| formula | system | method | remark | log10 of the net rate per site in s⁻¹ at 150 °C, ignoring competing reactions | log10 of the net rate per site in s⁻¹ at 250 °C, ignoring competing reactions | log10 of the net rate per site in s⁻¹ at 350 °C, ignoring competing reactions | log10 of the net rate per site in s⁻¹ at 450 °C, ignoring competing reactions |
|---|---|---|---|---|---|---|---|
| amino-functionalized HfO2(001) (monoclinic phase, μ-NH2 coverage 3.8/nm², μ-OH coverage 3.8/nm²) | reaction O-H* + Ru(tmm)(CO)3 → O-Ru(CO)3(tmm·H)* (Ru(tmm)(CO)3 = tricarbonyl(trimethylenemethane)ruthenium), 10 Pa gas pressure, 1.06 nm² cell | transition-state theory on r²SCAN+rVV10 | this method missed its lab check on sticking probabilities; a lower path may exist; a lower, reacted state exists; crowded by its periodic images; the slab has a lower form; with estimated vibrations | -22.2 | -17.9 | -15.0 | -12.8 |